| compound | system | theory | remark | ΔE for desorbing both volatile reaction products [eV] |
|---|---|---|---|---|
| hydroxylated β-Ga₂O₃(010) with 5.8 μ1-OH and 5.8 μ-OH per nm² | etch step *Ga + *OH + HF(g) + NH3(g) → *Ga-F + H2O(g) + NH3(g) (HF turning OH into H2O, with NH3 as the proton's relay), 1.37 nm² supercell | r2SCAN+rVV10 | not checked against measurements; a better way to the gas may need less | 2.31 |
| (101) α-cristobalite SiO₂ bearing 4.9 NH₂ groups per nm² | etch step (*O)SiF3 + HF(g) + H2O(g) → *OH + H2O(g) + SiF4(g) (HF breaking the last Si-O back bond, with H2O as the proton's relay; once the site has reacted with 2 HF), 1.63 nm² supercell | r2SCAN+rVV10 | not checked against measurements; a better way to the gas may need less; the surface is metastable, as it has a lower form | 1.02 |